PBEsol gives V2Fe3NiZn6 (I4mm) (remark: doubtful) a cell volume per atom of 12 Å^3/atom.
HISS gives sulfur replacing oxygen (2-fold site) in monoclinic WInO$_4$ (No. 14) (1 in 16) a density of states within about 0.4 eV of the Fermi energy of 0.214 states/eV per atom.
HSE06 predicts that calcium replacing scandium in AlB2-type scandium diboride (No. 191) (1 in 8) has a density of states within about 0.4 eV of the Fermi energy of 0.219 states/eV per atom.
HSE12 gives the (110) facet of orthorhombic Zr$_2$Co$_3$Si$_4$ (No. 64) (7.2 Å film) a density of states within about 0.2 eV of the Fermi energy of 0.306 states/eV per atom.
r2SCAN+rVV10 predicts that a neutral Cr vacancy in AuCr4GaS8 (F-43m) (28-atom cell, from the pure elements) (remark: not the ground state) has an E$_{form}$ of 4.4 eV.
PBEsol predicts that the (001) facet of monoclinic La$_5$Ir$_2$ (No. 15) (7.3 Å film) has an electron work function of 3.0 eV.
r2SCAN+SOC gives La4RhPd (P4/mcc) a density of states within about 0.4 eV of the Fermi energy of 1.082 states/eV per atom.
MVS gives the (110) facet of monoclinic Ti$_3$Te$_4$ (No. 12) (10.7 Å film) an electron work function of 4.6 eV.